DFT results

DD-PBE0 on HSE06 geometries gives the vacancy–nitrogen complex (v_Al–N_O) in alpha-Al2O3 (charge -1, spin 1/2, about C1 symmetry, nucleus: Al with 6 O at 1.84 to 1.96 Å, 2.72 Å from the atom with the most spin) (remark: the isotropic part lacks core polarization) an isotropic ²⁷Al hyperfine coupling a of 31.2 MHz and an axial ²⁷Al hyperfine coupling b (A∥ = a + 2b) of 2.45 MHz.
HSE06 predicts that a germanium-on-aluminum substitution in wurtzite AlN (charge 0, spin 1/2, about Cs symmetry, nucleus: Al with 4 N at 1.89 to 1.90 Å, 5.2 Å from the atom with the most spin) (remark: this charge is never the stable one; rough, as it's sensitive to the k-mesh; the isotropic part lacks core polarization) has an isotropic ²⁷Al hyperfine coupling a of 8.72 MHz and an axial ²⁷Al hyperfine coupling b (A∥ = a + 2b) of 0.26 MHz.